First-principles data

Within r2SCAN, hafnium (I-43d) is found to have a Wulff-shape surface energy Σγ_hkl A_hkl/ΣA_hkl of 1.76 J/m^2, a degree of flatness of the equilibrium particle shape of 1, a particle elongation (Gibbs–Wulff construction) of 1, an ECS sphericity of 0.95 and a ΔEf (5 nm particle) of 0.423 eV atom⁻¹.

the barium titanium oxide Ba7Ti4O15 (I4/mmm) was studied in r²SCAN+rVV10, where its Wulff-shape surface energy Σγ_hkl A_hkl/ΣA_hkl equals 0.87 J/m^2, its area fraction of the dominant facet family in the Wulff shape equals 50 % and its particle elongation (Gibbs–Wulff construction) equals 1.

ordered Hf0.25Zr0.75C (Pm-3m) was studied in r2SCAN, where its Wulff-shape surface energy Σγ_hkl A_hkl/ΣA_hkl equals 1.75 J/m^2, its area fraction of the dominant facet family in the Wulff shape equals 100 %, its degree of flatness of the equilibrium particle shape equals 1, its particle elongation (Gibbs–Wulff construction) equals 1, its ECS sphericity equals 0.81 and its ΔEf (5 nm particle) equals -0.810 eV atom⁻¹.

Within r2SCAN, Li3Sc2Ir3 intermetallic (P4/mmm) is found to have a Wulff-shape surface energy Σγ_hkl A_hkl/ΣA_hkl of 1.03 J/m^2, an area fraction of the dominant facet family in the Wulff shape of 54 %, a degree of flatness of the equilibrium particle shape of 2.58, a particle elongation (Gibbs–Wulff construction) of 1, an ECS sphericity of 0.80 and a ΔEf (5 nm particle) of -0.413 eV atom⁻¹.

Within r2SCAN, Fe8B2Sb (P422) (remark: with most of the surface rearranged) is found to have a Wulff-shape surface energy Σγ_hkl A_hkl/ΣA_hkl of 1.60 J/m^2, an area fraction of the dominant facet family in the Wulff shape of 39 %, a degree of flatness of the equilibrium particle shape of 1, a particle elongation (Gibbs–Wulff construction) of 1.08, an ECS sphericity of 0.96 and a ΔEf (5 nm particle) of 0.190 eV atom⁻¹.

Within r²SCAN+rVV10, B-tantalum pentoxide is found to have a Wulff-shape surface energy Σγ_hkl A_hkl/ΣA_hkl of 1.33 J/m^2, an area fraction of the dominant facet family in the Wulff shape of 29 %, a degree of flatness of the equilibrium particle shape of 1, a particle elongation (Gibbs–Wulff construction) of 1.21, an ECS sphericity of 0.92 and a ΔEf (5 nm particle) of -3.004 eV atom⁻¹.

Within r²SCAN+rVV10, the rubidium mercury selenide Rb2HgSe2 (C2/m) is found to have a Wulff-shape surface energy Σγ_hkl A_hkl/ΣA_hkl of 0.19 J/m^2, an area fraction of the dominant facet family in the Wulff shape of 59 %, a degree of flatness of the equilibrium particle shape of 1.2, a particle elongation (Gibbs–Wulff construction) of 1.01 and a ΔEf (5 nm particle) of -0.909 eV atom⁻¹.

Within r²SCAN+rVV10, NaLa4Co2Zn2B2 (I4/mmm) is found to have a Wulff-shape surface energy Σγ_hkl A_hkl/ΣA_hkl of 0.79 J/m^2, an area fraction of the dominant facet family in the Wulff shape of 53 %, a degree of flatness of the equilibrium particle shape of 2.62, a particle elongation (Gibbs–Wulff construction) of 1, an ECS sphericity of 0.80 and a ΔEf (5 nm particle) of -0.108 eV atom⁻¹.

When TiO2 (rutile, P42/mnm) is measured, the mean surface energy is 2.2 J/m² (anhydrous surface). α-PbO2-type titanium dioxide was studied in r²SCAN+U+rVV10, where its Wulff-shape surface energy Σγ_hkl A_hkl/ΣA_hkl equals 1.37 J/m^2, its area fraction of the dominant facet family in the Wulff shape equals 54 %, its degree of flatness of the equilibrium particle shape equals 1.07, its particle elongation (Gibbs–Wulff construction) equals 1.07, its ECS sphericity equals 0.94 and its ΔEf (5 nm particle) equals -3.197 eV atom⁻¹.

the uranium niobium carbide UNbC2 (R-3m) was studied in r2SCAN, where its Wulff-shape surface energy Σγ_hkl A_hkl/ΣA_hkl equals 1.64 J/m^2, its area fraction of the dominant facet family in the Wulff shape equals 100 %, its degree of flatness of the equilibrium particle shape equals 1, its particle elongation (Gibbs–Wulff construction) equals 1.06, its ECS sphericity equals 0.81 and its ΔEf (5 nm particle) equals -0.349 eV atom⁻¹.

Within r²SCAN+D4, hexagonal Sb2Te is found to have a Wulff-shape surface energy Σγ_hkl A_hkl/ΣA_hkl of 0.30 J/m^2, an area fraction of the dominant facet family in the Wulff shape of 50 %, a degree of flatness of the equilibrium particle shape of 2.33, a particle elongation (Gibbs–Wulff construction) of 1, an ECS sphericity of 0.79 and a ΔEf (5 nm particle) of 0.027 eV atom⁻¹.

KTi4Ta14Re16Bi4 (P4/mmm) was studied in r2SCAN, where its Wulff-shape surface energy Σγ_hkl A_hkl/ΣA_hkl equals 0.70 J/m^2, its area fraction of the dominant facet family in the Wulff shape equals 81 %, its degree of flatness of the equilibrium particle shape equals 8.11, its particle elongation (Gibbs–Wulff construction) equals 1 and its ECS sphericity equals 0.49.

PbO2 (Pnma) was studied in r2SCAN, where its Wulff-shape surface energy Σγ_hkl A_hkl/ΣA_hkl equals 0.74 J/m^2, its area fraction of the dominant facet family in the Wulff shape equals 34 %, its degree of flatness of the equilibrium particle shape equals 1.23, its particle elongation (Gibbs–Wulff construction) equals 1.26, its ECS sphericity equals 0.92 and its ΔEf (5 nm particle) equals -0.811 eV atom⁻¹.

the barium scandium zirconium nitride BaScZr2N4 (R-3m) was studied in r2SCAN, where its Wulff-shape surface energy Σγ_hkl A_hkl/ΣA_hkl equals 0.94 J/m^2, its area fraction of the dominant facet family in the Wulff shape equals 55 %, its degree of flatness of the equilibrium particle shape equals 1.62, its particle elongation (Gibbs–Wulff construction) equals 1, its ECS sphericity equals 0.83 and its ΔEf (5 nm particle) equals -1.637 eV atom⁻¹.

Within r2SCAN, SbBO3 (P21/c) is found to have a Wulff-shape surface energy Σγ_hkl A_hkl/ΣA_hkl of 0.22 J/m^2.

Experimentally, SiO2 (phase not stated) has a mean surface energy of 0.287 J/m² (surface free energy in vacuo). silica (P-1) was studied in r²SCAN+rVV10 (remark: with most of the surface rearranged), where its Wulff-shape surface energy Σγ_hkl A_hkl/ΣA_hkl equals 0.57 J/m^2, its area fraction of the dominant facet family in the Wulff shape equals 77 % and its particle elongation (Gibbs–Wulff construction) equals 1.11.

Within r2SCAN, the cesium gallium arsenide Cs3Ga13As10 (R-3) is found to have a Wulff-shape surface energy Σγ_hkl A_hkl/ΣA_hkl of 0.54 J/m^2, an area fraction of the dominant facet family in the Wulff shape of 29 %, a degree of flatness of the equilibrium particle shape of 1, a particle elongation (Gibbs–Wulff construction) of 1, an ECS sphericity of 0.96 and a ΔEf (5 nm particle) of -0.304 eV atom⁻¹.

Ti2IrIn intermetallic (I4/mmm) was studied in r2SCAN, where its Wulff-shape surface energy Σγ_hkl A_hkl/ΣA_hkl equals 1.32 J/m^2, its area fraction of the dominant facet family in the Wulff shape equals 42 %, its degree of flatness of the equilibrium particle shape equals 1.8, its particle elongation (Gibbs–Wulff construction) equals 1, its ECS sphericity equals 0.86 and its ΔEf (5 nm particle) equals -0.389 eV atom⁻¹.

ilmenite-type LiTaO3 (R-3) was studied in r2SCAN, where its Wulff-shape surface energy Σγ_hkl A_hkl/ΣA_hkl equals 0.58 J/m^2, its area fraction of the dominant facet family in the Wulff shape equals 41 %, its degree of flatness of the equilibrium particle shape equals 3.04, its particle elongation (Gibbs–Wulff construction) equals 1, its ECS sphericity equals 0.74 and its ΔEf (5 nm particle) equals -2.835 eV atom⁻¹.

CsZr6Nb6Ge12Sb8Te4 (Fmmm) was studied in r²SCAN+rVV10, where its Wulff-shape surface energy Σγ_hkl A_hkl/ΣA_hkl equals 0.47 J/m^2, its area fraction of the dominant facet family in the Wulff shape equals 73 %, its degree of flatness of the equilibrium particle shape equals 5.34, its particle elongation (Gibbs–Wulff construction) equals 1.01, its ECS sphericity equals 0.60 and its ΔEf (5 nm particle) equals -0.474 eV atom⁻¹.

the tantalum arsenide Ta2As (P4/nmm) was studied in r2SCAN, where its Wulff-shape surface energy Σγ_hkl A_hkl/ΣA_hkl equals 0.47 J/m^2, its area fraction of the dominant facet family in the Wulff shape equals 80 %, its degree of flatness of the equilibrium particle shape equals 8.53, its particle elongation (Gibbs–Wulff construction) equals 1 and its ECS sphericity equals 0.48.

TaSi2 (Cmcm) was studied in r2SCAN, where its Wulff-shape surface energy Σγ_hkl A_hkl/ΣA_hkl equals 0.98 J/m^2, its area fraction of the dominant facet family in the Wulff shape equals 77 %, its degree of flatness of the equilibrium particle shape equals 1.01, its particle elongation (Gibbs–Wulff construction) equals 1.06, its ECS sphericity equals 0.89 and its ΔEf (5 nm particle) equals -0.128 eV atom⁻¹.

Within r2SCAN, NaCo3GeO8 (R-3m) is found to have a Wulff-shape surface energy Σγ_hkl A_hkl/ΣA_hkl of 0.64 J/m^2, an area fraction of the dominant facet family in the Wulff shape of 52 %, a degree of flatness of the equilibrium particle shape of 3.29, a particle elongation (Gibbs–Wulff construction) of 1, an ECS sphericity of 0.74 and a ΔEf (5 nm particle) of -1.362 eV atom⁻¹.

Within r²SCAN+rVV10, the lanthanum bismuth nitride La3BiN (Pm-3m) is found to have a Wulff-shape surface energy Σγ_hkl A_hkl/ΣA_hkl of 0.90 J/m^2, an area fraction of the dominant facet family in the Wulff shape of 39 %, a degree of flatness of the equilibrium particle shape of 1, a particle elongation (Gibbs–Wulff construction) of 1, an ECS sphericity of 0.96 and a ΔEf (5 nm particle) of -0.996 eV atom⁻¹.

KVN2 (C2/c) was studied in r²SCAN+rVV10, where its Wulff-shape surface energy Σγ_hkl A_hkl/ΣA_hkl equals 0.68 J/m^2, its area fraction of the dominant facet family in the Wulff shape equals 60 %, its degree of flatness of the equilibrium particle shape equals 3.66, its particle elongation (Gibbs–Wulff construction) equals 1.22, its ECS sphericity equals 0.69 and its ΔEf (5 nm particle) equals -0.834 eV atom⁻¹.

Within r2SCAN, Bi12ZnO20 sillenite (remark: with most of the surface rearranged) is found to have a Wulff-shape surface energy Σγ_hkl A_hkl/ΣA_hkl of 0.34 J/m^2, a degree of flatness of the equilibrium particle shape of 1, a particle elongation (Gibbs–Wulff construction) of 1, an ECS sphericity of 0.97 and a ΔEf (5 nm particle) of -1.178 eV atom⁻¹.

Within r2SCAN, the mercury zirconium nitride Hg4Zr11N10 (P-3m1) is found to have a Wulff-shape surface energy Σγ_hkl A_hkl/ΣA_hkl of 1.02 J/m^2, an area fraction of the dominant facet family in the Wulff shape of 61 %, a degree of flatness of the equilibrium particle shape of 2.92, a particle elongation (Gibbs–Wulff construction) of 1 and a ΔEf (5 nm particle) of -1.415 eV atom⁻¹.

the lithium strontium lead oxide Li6SrPb2O6 (R-3) was studied in r2SCAN, where its Wulff-shape surface energy Σγ_hkl A_hkl/ΣA_hkl equals 0.38 J/m^2, its area fraction of the dominant facet family in the Wulff shape equals 47 %, its degree of flatness of the equilibrium particle shape equals 1.1, its particle elongation (Gibbs–Wulff construction) equals 1, its ECS sphericity equals 0.89 and its ΔEf (5 nm particle) equals -1.785 eV atom⁻¹.

Within r²SCAN+rVV10, Hf16Ta4TlC16Sb8 (P-3m1) is found to have a Wulff-shape surface energy Σγ_hkl A_hkl/ΣA_hkl of 0.45 J/m^2, an area fraction of the dominant facet family in the Wulff shape of 78 %, a degree of flatness of the equilibrium particle shape of 7.66, a particle elongation (Gibbs–Wulff construction) of 1, an ECS sphericity of 0.49 and a ΔEf (5 nm particle) of -0.729 eV atom⁻¹.

Within r2SCAN, the lithium niobium oxide Li5Nb8O16 (P-3m1) is found to have a Wulff-shape surface energy Σγ_hkl A_hkl/ΣA_hkl of 0.56 J/m^2, an area fraction of the dominant facet family in the Wulff shape of 68 %, a degree of flatness of the equilibrium particle shape of 5.22, a particle elongation (Gibbs–Wulff construction) of 1, an ECS sphericity of 0.61 and a ΔEf (5 nm particle) of -2.500 eV atom⁻¹.

gallium oxide (Pnma) was studied in PBEsol, where its Wulff-shape surface energy Σγ_hkl A_hkl/ΣA_hkl equals 0.84 J/m^2, its area fraction of the dominant facet family in the Wulff shape equals 48 %, its degree of flatness of the equilibrium particle shape equals 1.72, its particle elongation (Gibbs–Wulff construction) equals 1.08, its ECS sphericity equals 0.79 and its ΔEf (5 nm particle) equals -1.846 eV atom⁻¹.

Within r2SCAN, epsilon-bismuth oxide is found to have a Wulff-shape surface energy Σγ_hkl A_hkl/ΣA_hkl of 0.28 J/m^2, an area fraction of the dominant facet family in the Wulff shape of 72 % and a degree of flatness of the equilibrium particle shape of 2.27.